{"formula": "KBa2BiO", "sg": "No. 123", "case": "neutral V_Bi center, 40-atom cell, from the pure elements", "xc": "PBEsol", "defect formation energy [eV]": 3.17}
{"formula": "WMn2Si", "sg": "No. 225", "case": "(110) slab, 4.1 Å film", "xc": "r2SCAN", "remark": "doubtful: it includes the strain energy of another functional's geometry", "surface energy [J/m²]": 2.38}
{"formula": "LaRuSi2", "sg": "No. 11", "case": "(010) slab, 4.1 Å film", "xc": "r2SCAN+SOC", "work function [eV]": 3.41}
{"formula": "LaZrCu", "sg": "No. 63", "case": "(001) slab, 12.3 Å film", "xc": "PBEsol", "density of states within about 0.2 eV of the Fermi level [states/eV per atom]": 1.163}